scalar-relativistic MP2 gives a pair of neutral H and Fe atoms in vacuum (lowest state found, head-on (180° c.m. scattering), c.m. energies) (remark: not checked against measurements) a distance of closest approach (at 3 eV) of 0.981 Å, a distance of closest approach (at 10 eV) of 0.804 Å, a distance of closest approach (at 30 eV) of 0.616 Å, a distance of closest approach (at 100 eV) of 0.4257 Å, a distance of closest approach (at 300 eV) of 0.2819 Å and a distance of closest approach (at 1000 eV) of 0.1525 Å.